| crystal | symmetry | case | method | result |
|---|---|---|---|---|
| NbW2SnS8 | P3m1 | Cr atom occupying a W lattice site (Cr_W) (site 2 of 2), 1 in 6 | r²SCAN+rVV10 | lattice parameter a 3.316 Å; lattice constant c 24.61 Å; ⟨d⟩ from the doped site to its 6 NNs 2.390 Å; atomic volume change ΔΩ/Ω0 0.186 % |
| KLa2TaO6 | R3 | Sr substituting for K, 1 in 4 | HSE06 | calculated widest gap in the density of states around EF 3.955 eV; calculated energy gap between occupied and unoccupied states 1.019 eV; net magnetic moment of the simulation cell (spin only) 1 μB; maximum local spin moment 0.318 μB |